Formula, Method, Remark, log10 of the high-pressure-limit rate constant in s⁻¹ at 200 °C, log10 of the high-pressure-limit rate constant in s⁻¹ at 300 °C, log10 of the high-pressure-limit rate constant in s⁻¹ at 400 °C
gas-phase reaction SiF3(OiPr) → SiHF3 + Me2CO, transition-state theory on r²SCAN-D4//PBE0-D3(BJ), not checked against measurements, -17.1, -11.8, -8.1
gas-phase reaction BCl2(NHEt) → BCl2(NH2) + C2H4, transition-state theory on PBE0-D3(BJ), not checked against measurements, -24.1, -17.5, -12.8
gas-phase reaction GaMe2(OMe) → GaHMe2 + HCHO, transition-state theory on PBE0-D3(BJ), not checked against measurements; the saddle lies below the separated products, -3.8, -0.9, 1.2
the gas-phase reaction GaH3 → GaH + H2, transition-state theory on PBE0-D3(BJ), not checked against measurements, -11.1, -6.6, -3.5